Calculated properties

wolframite TaInO4 (space group P2/c) (+0.5% biaxial strain in the (001) plane) was studied in GLLB-SC, where its calculated energy band gap equals 6.2 eV.
Ga5SiTe4 (space group I4/m) was studied in PBEsol, where its calculated energy band gap equals 0.0 eV.
Within HSE06, CuAg2Sc3 (space group P-3m1) is found to have a calculated energy band gap of 0.0 eV.
Cu2HgSiO4 (space group Pmn21) (-1.5% uniaxial strain along [010]) was studied in HSE06, where its calculated energy band gap equals 0.2 eV.
C6H8P2O4S (space group P2_1/m) was studied in rVV10, where its calculated energy band gap equals 1.1 eV.
FeNaCs2I6 (space group P-3m1) was studied in HSE06, where its calculated energy band gap equals 1.6 eV.
Within HSE06, In2Nb3Ta3 (space group I4mm) is found to have a calculated energy band gap of 0.0 eV.
Within r2SCAN, GeSb (space group Pmna) is found to have a calculated energy band gap of 0.0 eV.
Within SCAN, ZnCu2Ca2O2S2 (space group I4/mmm) (-1.5% biaxial strain in the (100) plane) is found to have a calculated energy band gap of 1.1 eV.
hexagonal SrNiO3 (space group P63/mmc) was studied in r2SCAN, where its calculated energy band gap equals 1.7 eV.
Pd8Mn (space group I4/mmm) (spins alternating (110) planes) was studied in PBEsol, where its calculated energy band gap equals 0.0 eV.
Within HSE06, Al2BiLaO6 (space group Imm2) is found to have a calculated energy band gap of 4.7 eV.
Within MS2, AlTa (space group Pm-3m) is found to have a calculated energy band gap of 0.0 eV. Experimentally, AlTa (phase not stated) has a band gap of 0 eV (metallic, no gap).
Within r2SCAN+rVV10, ZnMg3CsPAs2 (space group Pmm2) (-0.5% biaxial strain in the (010) plane) is found to have a calculated energy band gap of 1.4 eV.
Within PBEsol, HfCa3GeO7 (space group I4mm) (on the lattice of Sr3HfGeO7) is found to have a calculated energy band gap of 2.3 eV.
Ba3Sn5 (space group Cmcm) (+2% biaxial strain in the (001) plane) was studied in rSCAN, where its calculated energy band gap equals 0.0 eV.
Within HSE06+D3, SeO2 (space group Pmc2_1) (+1.5% biaxial strain in the (100) plane) is found to have a calculated energy band gap of 5.2 eV.
Within HSE06, CoAl2Si2 (space group C2/m) is found to have a calculated energy band gap of 0.0 eV.
SnIr6Hf (space group P4/mmm) was studied in M06-SX, where its calculated energy band gap equals 0.0 eV.
VLaSrO4 (space group Cmcm) was studied in HISS (remark: doubtful), where its calculated energy band gap equals 2.2 eV.
Within LDA+U, CaCo2Ge2 (space group I4/mmm) (on the lattice of GdCo2Ge2) is found to have a calculated energy band gap of 0.0 eV.
NiAlMo8Ta2 (space group P-1) was studied in PBEsol, where its calculated energy band gap equals 0.0 eV.
Within evGW0@r2SCAN, MnMgF6 (space group R-3) (at 10 GPa) is found to have a calculated energy band gap of 7.5 eV.
InTlCl6 (space group C2) (-3.6% biaxial strain in the (001) plane, other dimensions held) was studied in M05, where its calculated energy band gap equals 5.0 eV.
Bi4SrBaO12 (space group C2/m) (+1.6% biaxial strain in the (001) plane) was studied in optPBE-vdW, where its calculated energy band gap equals 1.3 eV.
Within HSE06@PBE, cubic SnK2Cl6 (space group Fm-3m) (+2% biaxial strain in the (001) plane) is found to have a calculated energy band gap of 3.8 eV.
CO2 (space group Pnma) (at 4 GPa) was studied in HSE06+D3, where its calculated energy band gap equals 8.7 eV.
Within HSE06, InPd2Zr2As (space group I-42d) is found to have a calculated energy band gap of 0.7 eV.
Within HSE06, Sn2CaBa3O8 (space group P-3m1) is found to have a calculated energy band gap of 4.6 eV.
Within PBEsol, Rb2ScSbTe4 (space group P2/m) is found to have a calculated energy band gap of 1.2 eV.
Within DSH, C6H22Br4N2Sn (space group P-1) (on the lattice of C6H22Cl4N2Sn) is found to have a calculated energy band gap of 6.8 eV.
tetragonal Heusler CoRh2Sb was studied in HSE06, where its calculated energy band gap equals 0.0 eV.